DFT results

compound, space group, case, theory, remark, result
AuZn₄Ga, P4/mmm, "Si-on-Ga substitution (Si_Ga), 1 in 4", r2SCAN+D3(BJ), -, density of states within about 0.4 eV of the Fermi level 0.230 states/eV per atom
Mg₃Au₄Sn, Im-3m, "Ga-on-Sn substitution (Ga_Sn), 1 in 4", HSE06, -, density of states within about 0.4 eV of the Fermi level 0.245 states/eV per atom
V₃Al, Pm-3n, "In-on-Al substitution (In_Al), 1 in 8", optB88-vdW, -, density of states within about 0.4 eV of the Fermi level 1.464 states/eV per atom
Mn₃TeO₈, C2/m, "N-on-O substitution (N_O) (site 1 of 3), 4.17% N", r2SCAN+rVV10, not the ground state, density of states within about 0.4 eV of the Fermi level 0.143 states/eV per atom; spin polarisation near the Fermi level 95.36 %; net spin moment of the cell 32 μB; largest spin moment on one atom 3.354 μB
BaCaMgZn, F-43m, "neutral Zn monovacancy (V_Zn), 32-atom cell", SOGGA, -, density of states within about 0.4 eV of the Fermi level 0.840 states/eV per atom
SrCu₂O₃, Cmmm, -, AM05, -, density of states within about 0.4 eV of the Fermi level 0.306 states/eV per atom
Ti₂Ir₃Pt₃, Pmmm, "neutral Ir-on-Pt antisite (Ir_Pt) (next to 6 Ir, 2 Pt and 4 Ti), 32-atom cell", HSE12, -, density of states within about 0.4 eV of the Fermi level 0.297 states/eV per atom
Sc₆Au₅Ga, C2/m, "neutral Au monovacancy (V_Au) (12-fold site), 36-atom cell", PBEsol, -, density of states within about 0.4 eV of the Fermi level 0.828 states/eV per atom
VW₂B₂, P4/mbm, "Sn-on-vanadium substitution (Sn_V), 1 in 6", optB88-vdW, -, density of states within about 0.4 eV of the Fermi level 0.444 states/eV per atom
TaNi₃, P6₃/mmc, "neutral Ta-on-Ni antisite (Ta_Ni), 24-atom cell", PBEsol, -, density of states within about 0.4 eV of the Fermi level 0.627 states/eV per atom
Ag8Al3, C2/m, -, PBEsol, -, density of states within about 0.4 eV of the Fermi level 0.263 states/eV per atom
MnB2, P6/mmm, "neutral Mn-on-B antisite, 24-atom cell", PBEsol, -, density of states within about 0.4 eV of the Fermi level 0.485 states/eV per atom; spin polarisation near the Fermi level 1.58 %; net spin moment of the cell 3.58 μB; largest spin moment on one atom 1.920 μB